Within r2SCAN on HSE06 geometries, the C-vacancy pair (CO–VO) in monoclinic HfO₂ (P2₁/c) (charge -1, spin 1/2, on the O site with 4 Hf at a mean 2.20 Å and the O site with 3 Hf at a mean 2.08 Å, about C1 symmetry, nucleus: Hf with 5 O at 2.09 to 2.20 Å and 1 C at 2.11 Å, 4.1 Å from the atom with the most spin) (remark: hardly checked against measurements for such a metal; the orbital term is left out, and may be large; the isotropic part lacks core polarization) is found to have an isotropic ¹⁷⁷Hf hyperfine coupling a of 22.9 MHz and an axial ¹⁷⁷Hf hyperfine coupling b (A∥ = a + 2b) of 3.90 MHz.